[DFT-PBEsol] Mo_Cu substitutional defect at the Σ5(210)[001] STGB in fcc Cu, one Mo atom per 0.14 nm² of boundary, pulled along its normal at 0 K with the lateral lattice held, 30-site bicrystal 3.6 Å across at its narrowest with boundaries 12 Å apart, strain counted from the clean bicrystal's length, tension positive: normal stress under 0% tensile strain = -4.2 GPa, normal stress under 3% tensile strain = 2.7 GPa, normal stress under 6% tensile strain = 8.6 GPa, normal stress under 9% tensile strain = 13.3 GPa, normal stress under 12% tensile strain = 16.9 GPa, normal stress under 15% tensile strain = 19.5 GPa